First-principles data

1. In5GaTe6, 2D sheet: AM05 E_f -0.32 eV per atom
2. orthorhombic GaAl2As3 [Imm2]: MACE-MPA-0+D3(BJ) (machine-learned potential) atomic volume 22.8 A^3/atom
3. HfZrGe2O8 [I-4]: DFT-PBE a-axis length 4.907 angstrom, cell length c 10.66 angstrom
4. monoclinic Cd2HgS2Se [Cm]: PET-MAD-S 1.6 (machine-learned potential) bulk elastic modulus 54 GPa
5. (001) rutile vanadium(IV) oxide surface [P4_2/mnm], 7.1 Å film: DFT-PBE work function φ 4.88 eV; vs measured: VO2 (P21/c): work function 4.81 eV
6. hexagonal NbWSe2Te2 [P-6m2]: DFT-PBE (remark: doubtful) density of states N(E) averaged over approximately EF ± 0.4 eV 0.495 states/eV per atom
7. orthorhombic CdZn3Se2STe [Cmm2]: PET-OMat-S (machine-learned potential) atomic volume 25.6 A^3/atom
8. monoclinic Zn6Al3GaO12 [Pm]: DFT (LDA) atomic volume 10.4 A^3/atom